{"formula": "triclinic C7H6N4S", "sg": "P-1", "xc": "r2SCAN+rVV10", "vibrational free energy at 50 K [meV atom⁻¹]": 193, "vibrational free energy at 100 K [meV atom⁻¹]": 191, "vibrational free energy at 200 K [meV atom⁻¹]": 185, "vibrational free energy at 298 K [meV atom⁻¹]": 174, "vibrational free energy at 600 K [meV atom⁻¹]": 121, "vibrational free energy at 1000 K [meV atom⁻¹]": 13}
{"formula": "tetragonal Ga2TeS4", "sg": "I4/m", "xc": "r2SCAN+rVV10", "formation energy [eV/atom]": -0.57}